Simulation summary

Calculations on a neutral Pb atom on Si's site in H-covered Si(001)-2×1, strained by −1.5% in its plane (2.29 nm² cell) with HSE06-D3(BJ)//r2SCAN+rVV10 (remark: r2SCAN+rVV10 missed its lab check) yield a ΔE_seg (L9 → L6), <0 favourable of -0.02 eV.
With HSE06-D3(BJ)//r2SCAN+rVV10, we obtain for a neutral Bi atom on Si's site in Br-covered Si(001)-2×1 (2.36 nm² cell) (remark: r2SCAN+rVV10 missed its lab check; its electronic state is in doubt) a ΔE_seg (L9 → L6), <0 favourable of 0.01 eV and a surface segregation energy from atomic layer 9 to atomic layer 1 (top layer = 1), with the site's Br displaced to the gas as ½ Br2, negative if favourable of -0.47 eV.
With rev-vdW-DF2//r2SCAN+rVV10, we obtain for a neutral In atom on Si's site in 2×1-reconstructed silicon (001) surface passivated with hydrogen (2.36 nm² surface cell) (remark: r2SCAN+rVV10 missed its lab check) a segregation energy L9 → L6, negative if segregation is favoured of -0.03 eV and a segregation energy from the ninth atomic layer to the top atomic layer, with that site's H gone to the gas as ½ H2 (negative if favourable) of -0.66 eV.